Task: estimate the PW91 result for a two-dimensional crystal of WSeTe (+6% uniaxial strain along the shortest lattice vector) (remark: doubtful).
Answer: D(E) averaged from about 0.2 eV below to about 0.2 eV above E_F 0.119 states/eV per atom

Task: estimate the GGA-PBEsol result for FeCoNi (P2/m, monoclinic) (under uniaxial strain of +1.6% in the [001] direction, other dimensions fixed).
Answer: D(E) averaged from about 0.2 eV below to about 0.2 eV above E_F 0.820 states/eV per atom, spin polarization near the Fermi level -62.25 % and max. atomic spin moment m_s 2.661 Bohr magnetons

Q: What does GGA-PBEsol give for HfN (Fm-3m) (on the lattice of TiN)?
A: The D(E) averaged from about 0.2 eV below to about 0.2 eV above E_F is 0.243 states/eV per atom and the ⟨v_F⟩ is 12.86 10⁵ m/s.

Task: estimate the GGA-PBE result for ZrRuSi (P-62m, hexagonal) (external pressure of 3 GPa).
Answer: D(E) averaged from about 0.2 eV below to about 0.2 eV above E_F 0.434 states/eV per atom

Task: estimate the LAK result for Sr2TiNbO6 (P4/mmm, tetragonal).
Answer: D(E) averaged from about 0.2 eV below to about 0.2 eV above E_F 0.204 states/eV per atom

Task: estimate the PBE+D3(BJ) result for TaHfSe4 (P-6m2, hexagonal) (constrained to the TaMoSe4 lattice).
Answer: D(E) averaged from about 0.2 eV below to about 0.2 eV above E_F 0.523 states/eV per atom

Q: What does WC give for AuNi3 (R-3m, rhombohedral)?
A: The D(E) averaged from about 0.2 eV below to about 0.2 eV above E_F is 1.458 states/eV per atom, the ⟨v_F⟩ is 2.355 10⁵ m/s, the spin polarization near the Fermi level is -74.32 % and the max. atomic spin moment m_s is 0.695 Bohr magnetons.

Q: What does LDA give for Ag2Cu2PF (P4mm, tetragonal) (external pressure of 15 GPa)?
A: The D(E) averaged from about 0.2 eV below to about 0.2 eV above E_F is 0.249 states/eV per atom.

Q: What does PBE+D3(BJ) give for NbWS4 (Cm)?
A: The D(E) averaged from about 0.2 eV below to about 0.2 eV above E_F is 0.450 states/eV per atom.

Q: What does GGA-PBEsol give for RuCo2PtAl4 (Cmmm, orthorhombic) (under biaxial strain of -0.5% in the (001) plane)?
A: The D(E) averaged from about 0.2 eV below to about 0.2 eV above E_F is 0.349 states/eV per atom, the strain energy is 0.557 meV per atom and the mean in-plane stress σ_∥ (positive = tensile) is -1.561 GPa.

Q: What does AM05 give for Ti3NiPd2Ge3 (Amm2, orthorhombic)?
A: The D(E) averaged from about 0.2 eV below to about 0.2 eV above E_F is 0.557 states/eV per atom.

Q: What does RPBE give for V (Im-3m, cubic)?
A: The D(E) averaged from about 0.2 eV below to about 0.2 eV above E_F is 1.839 states/eV per atom and the ⟨v_F⟩ is 3.776 10⁵ m/s.